Simulation summary

AgCsI₆RbSb (P4mm) by PBE0 (remark: doubtful: it includes the strain energy of another functional's geometry) -> mixing enthalpy with respect to P4/mmm Cs₂AgSbI₆ and P4/mmm Rb₂AgSbI₆ -0.523 meV/atom